{"formula": "diamond cubic elemental silicon", "case": "Au_Si–Crᵢ, overall spin moment 3 μB when the defect charge is 0, 4 μB when it is -1", "xc": "HSE06", "total mass-weighted distortion ΔQ (0/-1) [amu^½ Å]": 1.86, "largest single-atom relaxation between charge states 0 and -1 [Å]": 0.09}
{"formula": "monoclinic gallium sesquioxide", "case": "Cd_Ga defect, 6-coordinate Ga site, mean Ga–O bond length 2.00 Å, spin-only moments 1 μB (charge 0) and 0 μB (charge -1)", "xc": "DD-r2SCAN", "total mass-weighted distortion ΔQ (0/-1) [amu^½ Å]": 2.52, "largest single-atom relaxation between charge states 0 and -1 [Å]": 0.18}
{"formula": "α-aluminum(III) oxide", "case": "Ta_Al defect, overall spin moment 0 μB when the defect charge is +2, 1 μB when it is +1", "xc": "HISS", "total mass-weighted distortion ΔQ (+2/+1) [amu^½ Å]": 1.19, "largest single-atom relaxation between charge states +2 and +1 [Å]": 0.11}
{"formula": "alpha-quartz silicon(IV) oxide", "case": "F_O–Sn_Si, net spin moment: 0 μB for charge +1, 1 μB for charge 0, metastable defect configuration for charge +1", "xc": "HISS", "remark": "it has rearranged away from the named sites", "total mass-weighted distortion ΔQ (+1/0) [amu^½ Å]": 8.99, "largest single-atom relaxation between charge states +1 and 0 [Å]": 0.67}
{"formula": "m-hafnium(IV) oxide", "case": "Va_O–Va_O, first O site 3-coordinate by Hf, mean 2.08 Å, second O site 3-coordinate by Hf, mean 2.08 Å, spin-only moments 1 μB (charge +3) and 0 μB (charge +2)", "xc": "HISS", "remark": "the pair isn't bound at some charges", "total mass-weighted distortion ΔQ (+3/+2) [amu^½ Å]": 3.54, "largest single-atom relaxation between charge states +3 and +2 [Å]": 0.22}
{"formula": "cubic carbon", "sg": "No. 227", "case": "Al_C–Va_C, overall spin moment 1 μB when the defect charge is 0, 2 μB when it is -1", "xc": "r2SCAN", "total mass-weighted distortion ΔQ (0/-1) [amu^½ Å]": 0.16, "largest single-atom relaxation between charge states 0 and -1 [Å]": 0.01}
{"formula": "wurtzite aluminium nitride", "case": "Sc_Al–Hᵢ, net spin moment: 0 μB for charge +1, 1 μB for charge 0, metastable defect configuration for charge 0", "xc": "HISS", "remark": "one charge is never the lowest (negative U)", "total mass-weighted distortion ΔQ (+1/0) [amu^½ Å]": 1.71, "largest single-atom relaxation between charge states +1 and 0 [Å]": 0.18}
{"formula": "wurtzite gallium mononitride", "sg": "No. 186", "case": "In_Ga–Nᵢ, overall spin moment 1 μB when the defect charge is +2, 2 μB when it is +1", "xc": "HSE06", "remark": "the pair isn't bound at some charges", "total mass-weighted distortion ΔQ (+2/+1) [amu^½ Å]": 2.33, "largest single-atom relaxation between charge states +2 and +1 [Å]": 0.18}
{"formula": "beta-Si3N4", "sg": "P63/m", "case": "C on Si's site next to Ge on Si's site, net spin 0 μB at charge -2 and 1 μB at charge -3, in a metastable form at charge -2", "xc": "DD-r2SCAN", "remark": "one charge is never the lowest (negative U)", "total mass-weighted distortion ΔQ (-2/-3) [amu^½ Å]": 5.46, "largest single-atom relaxation between charge states -2 and -3 [Å]": 0.89}